With r2SCAN, we obtain for a Br3FeTl(010) slab in Pnma (thickness t = 5.7 Å) a surface energy σ of 0.18 J m-2.
Calculations on a neutral hydrogen vacancy (10-fold site) in H4La2Po in R-3m (49-atom supercell, referenced to the pure elements) with HSE06 (remark: doubtful: it includes the strain energy of another functional's geometry) yield a formation energy E_f of 1.14 eV.
Calculations on a neutral gold antisite on the uranium site in Al2Au2U in Cmme (30-atom supercell, referenced to the pure elements) with PET-OMat-S (machine-learned potential) (remark: not the ground state; doubtful) yield a formation energy E_f of 1.13 eV.
Calculations on Ni6RuZn in P4/mmm with PBEsol yield a volume per atom of 11.0 Å3/atom.
With PET-MAD-S 1.6 (machine-learned potential), we obtain for AtOTl3 in P63/mmc a bulk modulus B_0 of 17 GPa.
Calculations on CaN4SrZr2 in Imma with r2SCAN yield an avg. distance from Sr to its 6 NNs of 2.415 Å.
With HISS, we obtain for La2Pt3NiIn2 in P3m1 a theoretical band gap of 0.00 eV.
Calculations on In substituting for Al in Sr3Al2Sn4 in C2/m (1 in 6) with PET-MAD-S 1.6 (machine-learned potential) yield a substitutional energy of -0.11 eV.
Calculations on Sr2ZnWO6 in I4/m with PBEsol yield a theoretical minimum direct band gap of 3.233 eV.
Calculations on a neutral calcium vacancy (next to 12 Al and 4 Ca) in ordered Ba0.25Ca0.75Al2 in P3m1 (36-atom supercell, referenced to the pure elements) with r2SCAN+SOC (remark: doubtful: it includes the strain energy of another functional's geometry) yield a formation energy E_f of 2.10 eV.
Calculations on MgSc4Y5 in P4/mmm with PBEsol yield a unit cell dimension a of 3.444 Å and a unit cell dimension c of 22.85 Å.
Calculations on a slab model of the (101) surface of Ni4Sn2Sr (thickness of about 8 Å, with substitution of the outermost Ni by Cu) with HISS yield a DOS near E_F (about ±0.2 eV) of 0.378 states/eV per atom.